{"compound": "β-Ga₂O₃", "system": "Li substituting for Ga, charge 0, spin 1, on the Ga site with 4 O at a mean 1.84 Å, about C1 symmetry, nucleus: Li with 4 O at 1.81 to 1.97 Å, part of the defect, 1.97 Å from the atom with the most spin", "method": "PBEsol on HSE06 geometries", "⁷Li isotropic hyperfine coupling constant [MHz]": -2.56, "dipolar HFCC A_dip of ⁷Li (A∥ = A_iso + 2A_dip) [MHz]": -0.97, "CQ(⁷Li) [MHz]": 0.14, "site spin magnetisation (Voronoi-cell integration) [electrons]": -0.006}
{"compound": "wurtzite AlN", "system": "Li substituting for Al next to Ti substituting for Al, charge 0, spin 1/2, about Cs symmetry, nucleus: Li with 4 N at 1.94 to 2.34 Å, part of the defect, 2.34 Å from the atom with the most spin", "method": "DD-PBE0 on HSE06 geometries", "⁷Li isotropic hyperfine coupling constant [MHz]": -7.36, "dipolar HFCC A_dip of ⁷Li (A∥ = A_iso + 2A_dip) [MHz]": 2.78, "CQ(⁷Li) [MHz]": -0.37, "site spin magnetisation (Voronoi-cell integration) [electrons]": 0.024}